Simulation summary

HfGe2Si3N8 (Cm) by DFT-PBE (remark: doubtful: it includes the strain energy of another functional's geometry) -> E$_{mix}$ (ref. Ge$_{3}$Si$_{3}$N$_{8}$ and Hf$_{3}$Si$_{3}$N$_{8}$, both Imm2) 74.29 meV/atom
orthorhombic MnCoSi (Pnma), (010) surface, 7.2 Å film by DFT-PBEsol -> density of states within about 0.2 eV of the Fermi energy 0.682 states/eV per atom, spin polarization near E$_{F}$ -33.46 %, maximum atom-resolved spin moment 3.187 Bohr magnetons
In3P2Sb (Imm2) by DFT-HSE06 -> theoretical energy band gap 0.48 eV
PtPdTe$_{4}$ (#14), neutral antisite Te on the Pd sublattice, 24-atom cell, from the pure elements by DFT (LDA) (remark: doubtful: it includes the strain energy of another functional's geometry) -> energy of formation 2.46 eV
TaSn$_{2}$S$_{5}$Se, two-dimensional crystal by DFT-PBEsol -> electron work function 5.78 eV
Cd$_{2}$ZnS$_{2}$Se (#119), (100) face, 8.1 Å film by HSE06@PBE -> ionization energy 6.35 eV
ZnGeN2 (P21/c), (010) surface, 9.6 Å film by DFT-r2SCAN -> ionization energy 6.04 eV
CeNi$_{2}$Ge$_{2}$ (#139), (100) face, 4.1 Å film by DFT-PBEsol -> electron work function 4.13 eV